According to r2SCAN, Ga3AlBAs5 [Imm2] has a bulk modulus B of 82 GPa.
According to PET-OMat-S (machine-learned potential), SrPd2P4 [I4/mmm] has a bulk modulus B of 93 GPa.
According to PET-OMat-S (machine-learned potential), Sc2ZrSe4 [Cmmm] has a bulk modulus B of 64 GPa.
According to PBEsol, Lu6Al2O [Fm-3m] has a bulk modulus B of 74 GPa.
According to PBEsol, ZnSiN2 [P3m1] has a bulk modulus B of 185 GPa.
According to PET-OMAD-S (machine-learned potential), Cu2SnGeP4 [I-4] has a bulk modulus B of 84 GPa.
At the MACE-MPA-0+D3(BJ) (machine-learned potential) level, CsKS [F-43m] shows a bulk modulus B of 19 GPa.
According to PET-OMat-S (machine-learned potential), V3Mo3Au2 [R32] has a bulk modulus B of 213 GPa.
At the HISS level, LaAlS2 [Pmn2_1] shows a bulk modulus B of 50 GPa.
At the MACE-MPA-0 (machine-learned potential) level, Ca3Al4Cd2 [P-62m] shows a bulk modulus B of 39 GPa.
According to PET-OMat-S (machine-learned potential), LiNbSeO6 [R3] has a bulk modulus B of 121 GPa.
According to PET-OMAD-S (machine-learned potential), La2PdIrMg4 [Amm2] has a bulk modulus B of 60 GPa.
According to MACE-MPA-0 (machine-learned potential), Ti5CN4 [P-6m2] has a bulk modulus B of 282 GPa.
According to PET-OMAD-S (machine-learned potential), B5N3PAs [Imm2] has a bulk modulus B of 247 GPa.
At the PBEsol level, Ag4SiGeTe6 [Cm] shows a bulk modulus B of 49 GPa.
According to PET-MAD-S 1.6+D3(BJ) (machine-learned potential), MgCdSi2As4 [I-4] has a bulk modulus B of 64 GPa.